First-principles data

## alpha-quartz silicon(IV) oxide, substitutional nitrogen on the oxygen site adjacent to substitutional carbon on the silicon site, charge 0, spin 1/2, about C1 symmetry, nucleus: O with 2 Si at 1.61 Å, 2.74 Å from the atom with the most spin
DD-PBE0 on HSE06 geometries results
¹⁷O isotropic hyperfine coupling constant: -4.44 MHz
electron–nuclear dipolar coupling constant T for ¹⁷O (A∥ = A_iso + 2T): -4.52 MHz
e²qQ/h for ¹⁷O: -5.58 MHz
∫(ρ↑ − ρ↓) dV over the atom's Voronoi cell: 0.023 electrons

## monoclinic hafnium dioxide, substitutional cobalt on the hafnium site, charge +1, spin 1, about C1 symmetry, nucleus: O with 1 Co at 1.83 Å and 2 Hf at 2.11 to 2.16 Å, 1.83 Å from the atom with the most spin
r²SCAN on HSE06 geometries results
remark: a lower, rearranged state exists; the ground state is unsure; in a test radical the isotropic part was over 25% off the all-electron value
¹⁷O isotropic hyperfine coupling constant: -8.10 MHz
electron–nuclear dipolar coupling constant T for ¹⁷O (A∥ = A_iso + 2T): -10.0 MHz

## α-Al2O3 (R-3c), interstitial H next to interstitial H, charge +1, spin 1/2, about C1 symmetry, nucleus: O with 4 Al at 1.86 to 2.00 Å and 2 H at 1.99 to 2.12 Å, 2.12 Å from the atom with the most spin
HSE06 results
remark: this charge is never the stable one
¹⁷O isotropic hyperfine coupling constant: -28.1 MHz
electron–nuclear dipolar coupling constant T for ¹⁷O (A∥ = A_iso + 2T): -9.38 MHz
e²qQ/h for ¹⁷O: 2.10 MHz
asymmetry parameter of the electric-field-gradient (EFG) tensor: 0.59
∫(ρ↑ − ρ↓) dV over the atom's Voronoi cell: 0.051 electrons
integrated s spin density inside the atomic PAW sphere: 0.003 electrons